Simulation summary

## hydroxylated m-HfO₂(-111) (2.3 terminal OH nm⁻², 2.3 bridging OH nm⁻²), reaction O-HfI3* + H2O → O-HfI2(OH)* + HI (co-reactant's ligand exchange; following O-H* + HfI4 → O-HfI3* + HI; the grafted Hf is bonded to two O and one OH of the surface), surface cell area 1.31 nm²
HSE06-D3(BJ)//r²SCAN+rVV10 results
remark: r2SCAN+rVV10 missed its lab check on barriers; the barrier may be largely the molecule's release from another site
energy barrier measured from the adsorbed state: 1.44 eV
transition state energy with respect to the isolated reactants: -0.23 eV
Ea,rev (from an intermediate): 0.28 eV
energetic span δE, max(Ej − Ei) with state j after state i, desorption included: 2.06 eV